With r2SCAN, we obtain for Zr$_5$CrSb$_2$ [I4/mcm] a worst-axis ρ$_{0λ}$ of 40.8 ×10⁻¹⁶ Ω m².

Calculations on TaCo$_6$Ga$_5$ [Cmmm] with r2SCAN yield a ⟨V$_{Bader}$⟩(Ta) of 12.9 Å3, a ⟨V$_{Bader}$⟩(Co) of 12.3 Å3 and a ⟨V$_{Bader}$⟩(Ga) of 11.9 Å3.